Formula	Method	Signed vertical distance of Ga above the clean slab's top atoms [Å]	Ga displacement from the ideal lattice site [Å]	r(Ga–nearest N) [Å]	Partial charge on Ga from Bader analysis [e]	Largest atomic displacement in the host lattice [Å]
single Ga_Ti substitution 0.2 Å below the (100) surface of TiN	rev-vdW-DF2	0.07	0.24	2.13	1.39	0.05